Simulation summary

| formula | symmetry | theory | result |
|---|---|---|---|
| MgCrP2O7 | No. 5 | r²SCAN+U | stiffness matrix element C46 22.9 GPa |
| Sr6In2N | No. 225 | r2SCAN | In 5s orbital occupancy per atom 1.7; occupied In 5s band centre relative to EF -4.86 eV; In 5p orbital occupancy per atom 3.4; occupied In 5p band centre relative to EF -0.72 eV; N 2p orbital occupancy per atom 4.9; occupied N 2p band centre relative to EF -2.36 eV |
| ZrCu2Zn10 | Fmmm | r2SCAN | volume 14.1 Å^3/atom |
| RbCo2PdBr8 | No. 2 | r²SCAN+U+rVV10 | Vzz(Rb) 2.79 ×10²¹ V/m²; EFG asymmetry parameter η at the Rb site 0.34; abs(CQ) for Rb 9.02 MHz; highest NQR transition frequency for Rb 4.60 MHz; Vzz(Co) -1.30 ×10²¹ V/m²; EFG asymmetry parameter η at the Co site 0.67 |
| CsNaNpCl6 | No. 163 | r²SCAN+U | abs(CQ) for Na 0.319 MHz; highest NQR transition frequency for Na 0.160 MHz; Vzz(Cl) 4.97 ×10²¹ V/m²; EFG asymmetry parameter η at the Cl site 0.37; abs(CQ) for Cl 9.81 MHz; highest NQR transition frequency for Cl 5.02 MHz |
| C6H16Cl2N2O3 | P21 | r²SCAN+rVV10 shifted to the HSE06 gap | refractive index for 589 nm light polarised at an angle of 30° to the a-axis 1.55; refractive index along the b axis at 589 nm 1.58; refractive index (589 nm, 47° from c) 1.60 |
| Ba10N5ICl4 | No. 166 | HSE06 | calculated minimum direct band gap 1.90 eV; calculated band gap including spin-orbit coupling 1.88 eV; calculated min. direct gap (incl. SOC) 1.88 eV |
| Zr2TiPt | No. 123 | r2SCAN | total DOS at the Fermi energy calculated with SOC 0.75 per eV per atom; cohesive energy Ec including the spin-orbit interaction 5.80 eV atom⁻¹ |